r2SCAN gives Mo2 N1 in P-31m, no. 162 a lowest zone-centre optic mode frequency (negative when imaginary) of 134.8 1/cm.
r2SCAN predicts that Be3 Hg1 Te4 in P-43m, no. 215 has a cell volume per atom of 25.6 Å3/atom.
HSE06 predicts that Ba1 Bi2 Hf1 in R-3m, no. 166 (-2% biaxial strain in the (0001) plane) has a calculated bandgap energy of 0.00 eV.
PBEsol predicts that BaO2 in Cmcm has a formation energy per atom of -1.93 eV per atom. When BaO2 (I4/mmm) is measured, the formation enthalpy is -151.9 kcal/mol (single crystal, 298 K).
HISS+SOC predicts that SrScCuTe3 in P21/m has a calculated smallest direct gap of 1.013 eV.
LDA gives Mo1 V6 in R-3, no. 148 (-1.5% biaxial strain in the (0001) plane) a density of states within about 0.2 eV of the Fermi energy of 1.469 states/eV per atom.
PET-OMat-S (machine-learned potential) gives Ca1 La1 Ni1 Ru1 in Amm2, no. 38 a bulk modulus B of 48 GPa.
PBEsol gives La1 Pd2 Sn1 in R-3m, no. 166 a Debye temperature derived from elastic moduli of 224.2 K.
HSE06 predicts that ordered Ta0.5Nb0.5P in Pmm2, no. 25 (+0.75% biaxial strain in the (010) plane) has a density of states within about 0.2 eV of the Fermi energy of 0.075 states/eV per atom, a strain energy of 1.886 meV atom⁻¹ and a mean biaxial stress (tension positive) of 2.537 GPa.
r2SCAN predicts that WNi2Al in P63/mmc has a phonon-limited in-plane resistivity ρab at room temperature of 120.8 uOhm cm, a c-axis electron-phonon resistivity at room temperature of 74.39 uOhm cm, a λep of 0.515 and an electronic mean free path at room temperature of 1.881 nm.
PBEsol predicts that Sr5Se4Te in I4/m has a bulk modulus B of 43 GPa.
HISS predicts that SbGa3P3As in R3m has a density of states within about 0.2 eV of the Fermi energy of 0.212 states/eV per atom.